Simulation summary

rev-vdW-DF2 run on As1 P1 Se8 Ti2 (No. 12), -1.2% biaxial strain parallel to (001) finished: density of states within about 0.4 eV of the Fermi level = 0.406 states/eV per atom, energy relative to the unstrained cell = 1.698 meV/atom, mean in-plane stress, positive in tension = -1.051 GPa